First-principles data

| Compound | Symmetry | System | Theory | Remark | Electron affinity χ [eV] | measured |
|---|---|---|---|---|---|---|
| EuH2 | Pnma | (010) surface, 7.3 Å film | PBEsol | - | 1.81 | - |
| (11-20)-oriented AsCa<sub>2</sub>Cu<sub>2</sub>P surface | P-6m2 | 6.1 Å film | optB86b-vdW | - | 3.90 | - |
| (001)-oriented Gd2S3-type O<sub>3</sub>Y<sub>2</sub> surface | Pnma | 19.2 Å film | r2SCAN | - | 1.29 | O3Y2 (Ia-3): electron affinity 1.84 eV |
| (11-20)-oriented Ag<sub>2</sub>SrTe<sub>2</sub> surface | P-3m1 | 13.9 Å film | PBEsol | - | 3.22 | - |
| (100)-oriented Ca<sub>2</sub>HfO<sub>4</sub> surface | Pbam | 11.4 Å film | r2SCAN | - | 2.91 | - |
| (010)-oriented Pb<sub>6</sub>S<sub>2</sub>SeTe<sub>3</sub> surface | C2/m | 19.7 Å film | vdW-DF2 | - | 4.42 | - |
| (11-20)-oriented CdS surface | R3m | 4.1 Å film | HSEsol | - | 3.54 | CdS (P63mc): electron affinity 4.5 eV (approximate value) |
| (001)-oriented PbSe<sub>2</sub>Sn surface | Cmmm | 15.1 Å film | HISS | - | 3.62 | - |
| MoSeTe<sub>3</sub>W | - | 2D slab | PBEsol | doubtful | 3.87 | - |
| (100)-oriented AlCsH<sub>2</sub> surface | Cmcm | 8.9 Å film | HSE06 | - | 2.11 | - |
| (010)-oriented CdMgS<sub>2</sub> surface | Pmmn | 7.9 Å film | r2SCAN | - | 3.85 | - |
| (100)-oriented ClSbSr<sub>4</sub>Te<sub>2</sub> surface | I4/mmm | 13.0 Å film | r2SCAN | - | 2.33 | - |
| S<sub>3</sub>Se<sub>5</sub>Sn<sub>3</sub>V | Pm | 2D slab, 1 layer | HSE06+D3(BJ) | doubtful | 5.77 | - |
| Rb2Te5 | C2/m | (001) surface, 15.3 Å film | vdW-DF2 | - | 3.21 | - |
| PbFCl-type FIPb | - | 2D slab, 2 layers | LDA | - | 4.71 | - |
| (100)-oriented Be<sub>2</sub>P<sub>4</sub>SiSn surface | I-4 | 10.5 Å film | r2SCAN | - | 5.03 | - |
| (100)-oriented As<sub>2</sub>CaY<sub>2</sub> surface | P4/mbm | 7.8 Å film | v2-sregTM | - | 3.44 | - |
| (11-20)-oriented trigonal H<sub>6</sub>K<sub>2</sub>Si surface | - | 7.9 Å film | PBEsol | - | 2.49 | - |
| (001)-oriented cryolite-type F<sub>6</sub>Na<sub>3</sub>Sc surface | - | 8.1 Å film | HSE06 | - | 0.89 | - |
| CuF<sub>12</sub>V<sub>2</sub> | - | 2D slab | r2SCAN | - | 7.05 | - |
| AgCl<sub>3</sub>Co | - | 2D slab | vdW-DF2 | - | 6.05 | - |
| (110)-oriented La<sub>2</sub>O<sub>7</sub>Si<sub>2</sub> surface | C2/m | 17.0 Å film | PBEsol | - | 1.45 | - |
| PtS<sub>8</sub>Se<sub>2</sub>Sn<sub>4</sub> | Cm | 2D slab, 2 layers | optB88-vdW | doubtful: the reference from which the result counts may be unsound | 5.49 | - |
| HfSe<sub>2</sub> | R-3m | 2D slab, 4 layers | r²SCAN+D3(BJ) | - | 5.09 | - |